Computed values

hexagonal VN (space group #187), Ta dopant on a vanadium site (Ta_V) by DFT-r2SCAN (remark: not checked against measurements) → defect formation energy of dissolved Ta, chemical potentials fixed by bulk Ta and bulk V 0.49 eV
an extra Re atom in amorphous Ni50Ta50, relaxed from the largest voids, mean over sites by RPBE on r²SCAN geometries (remark: not checked against measurements; a learned potential made the glass) → E_sol (ref. bulk Re) 0.50 eV, dissolution energy at the saddle point of the lowest-barrier hop, relative to bulk Re 1.78 eV
NbC (space group Fm-3m), interstitial Ge by PBEsol on r²SCAN geometries (remark: not checked against measurements; the ideal crystal is unstable in this method; it pushes an atom of C off its site) → solution energy of Ge relative to bulk Ge 7.48 eV
interstitial Na in amorphous Sc2O3, charge q = +1, E_F − E_VBM = E_g/2, mean of the per-cell minimum-energy sites by r²SCAN+rVV10 on r²SCAN geometries (remark: not checked against measurements; a learned potential made the glass) → E_sol (ref. bulk Na) -1.21 eV, insertion energy relative to an isolated Na atom -2.34 eV
orthorhombic TiSi2 (space group #63), In interstitial (In_i) by DFT-r2SCAN (remark: not checked against measurements; a lower, disordered structure isn't counted; it pushes an atom of Si off its site) → solution energy of In relative to bulk In 5.78 eV
tetragonal TiAlN2 (space group #141), vanadium dopant on an Al site, ordered alloy by DFT-r2SCAN (remark: not checked against measurements) → defect formation energy of dissolved V, chemical potentials fixed by bulk V and bulk Al -0.55 eV
interstitial Au in amorphous Al2O3, charge q = -1, E_F − E_VBM = E_g/2, mean of the per-cell minimum-energy sites by DFT-r2SCAN (remark: not checked against measurements; a learned potential made the glass) → E_sol (ref. bulk Au) 2.65 eV, insertion energy relative to an isolated Au atom -0.78 eV
cubic ZrC (space group #225), Ir interstitial (Ir_i) by PBEsol on r²SCAN geometries (remark: not checked against measurements; it pushes an atom of C off its site) → solution energy of Ir relative to bulk Ir 7.00 eV
hexagonal Pd2Si (space group #189), Ta interstitial (Ta_i) by optB86b-vdW on r²SCAN geometries (remark: not checked against measurements) → solution energy of Ta relative to bulk Ta 1.41 eV
cubic OsAl (space group #221), Ca dopant on an Al site (Ca_Al) by optB86b-vdW on r²SCAN geometries (remark: not checked against measurements) → defect formation energy of dissolved Ca, chemical potentials fixed by bulk Ca and bulk Al 3.35 eV
TaN (space group P-6m2), Mn on N's site by optB86b-vdW on r²SCAN geometries (remark: not checked against measurements) → Mn impurity formation energy, referenced to bulk Mn and N2 7.86 eV
MgSiO3 glass, one Kr atom, lowest-energy site in one cell, centered 2.3 Å from the nearest atom of the pristine glass, shortest contact Kr–O 2.71 Å by r²SCAN+rVV10 (remark: not checked against measurements; a learned potential made the glass) → incorporation energy relative to the isolated gas species (negative if bound) 1.11 eV, zero-point correction to the dissolution energy 0.02 eV
IrO2 (space group P42/mnm), Rh on Ir's site, rich limits set by the pure elements or spontaneous vacancies, ignoring other compounds by optB86b-vdW on r²SCAN geometries (remark: not checked against measurements) → Rh impurity formation energy in the Ir-rich limit, referenced to bulk Rh -0.20 eV, Rh impurity formation energy in the O-rich limit, referenced to bulk Rh -3.04 eV
an extra In atom in amorphous Ru50Zr50, relaxed from the largest voids, mean over sites by DFT-r2SCAN (remark: not checked against measurements; a learned potential made the glass) → E_sol (ref. bulk In) 0.00 eV
hexagonal Ta2AlC (space group #194), F interstitial (F_i), F incorporated from HF with loss of H2, at its preferred site coordinated to 3 Al and 2 Ta by RPBE on rescaled r²SCAN geometries (remark: not checked against measurements) → solution energy without ZPE correction 0.96 eV, solution energy including r2SCAN zero-point energy 0.89 eV
interstitial Rh in amorphous Zn2SiO4, charge q = +2, E_F − E_VBM = E_g/2, mean of the per-cell minimum-energy sites by DFT-r2SCAN (remark: not checked against measurements; a learned potential made the glass) → E_sol (ref. bulk Rh) 2.05 eV, insertion energy relative to an isolated Rh atom -3.36 eV
Ta4N5 (space group I4/m), F trapped at a vacancy of Ta, F next to 2 Ta and 3 N, including the vacancy's formation, F taken from F2 gas, removed Ta referred to the pure element by DFT-r2SCAN (remark: not checked against measurements) → solution energy without ZPE correction 0.89 eV, solution energy E_sol including zero-point energy 0.94 eV
cubic Al3Sc (space group #221), Os dopant on a Sc site (Os_Sc), chemical-potential range limited by precipitation of the pure elements or by vacancies forming spontaneously, without other compounds as competing phases by DFT-r2SCAN (remark: not checked against measurements) → Os impurity formation energy in the Al-rich limit, referenced to bulk Os 0.40 eV, Os impurity formation energy in the Sc-rich limit, referenced to bulk Os 2.36 eV
TiSi (space group Pnma), P trapped at a vacancy of Si, P next to 2 Si and 7 Ti, including the vacancy's formation, P taken from P2 gas, removed Si referred to the pure element by RPBE on rescaled r²SCAN geometries (remark: not checked against measurements) → solution energy without ZPE correction -1.03 eV, solution energy including r2SCAN zero-point energy -0.99 eV
extra Sc atom in OSG (SiCOH) with a methyl group on every Si, charge q = +2, E_F − E_VBM = E_g/2, mean of the per-cell minimum-energy sites by DD-PBE0 on r²SCAN geometries (remark: not checked against measurements; the glass is a bond-switching model) → insertion energy relative to an isolated Sc atom -3.51 eV
trigonal W2C (space group #162), Ta dopant on a W site (Ta_W) by PBEsol on r²SCAN geometries (remark: not checked against measurements) → defect formation energy of dissolved Ta, chemical potentials fixed by bulk Ta and bulk W -1.03 eV
cubic Ni3Si (space group #221), Cr dopant on a Ni site (Cr_Ni) by DFT-r2SCAN (remark: not checked against measurements) → defect formation energy of dissolved Cr, chemical potentials fixed by bulk Cr and bulk Ni 0.72 eV
single added Rh atom in borophosphosilicate glass of composition B:P:Si = 3:2:14, charge q = -1, E_F − E_VBM = E_g/2, mean of the per-cell minimum-energy sites by DFT-r2SCAN (remark: not checked against measurements; the glass is a bond-switching model) → E_sol (ref. bulk Rh) 4.03 eV, insertion energy relative to an isolated Rh atom -1.38 eV
tetragonal Ti2CN (space group #141), boron trapped by the carbon vacancy, B coordination: 6 Ti, incl. E_f(V_C) vs. elemental C, B source: B2H6, H2 released by DFT-r2SCAN (remark: not checked against measurements) → solution energy without ZPE correction 1.15 eV, solution energy E_sol including zero-point energy 0.84 eV